In2GaS3, free-standing 2D crystal
functional: PET-MAD-S 1.6 (machine-learned potential)
E_form: -0.71 eV atom⁻¹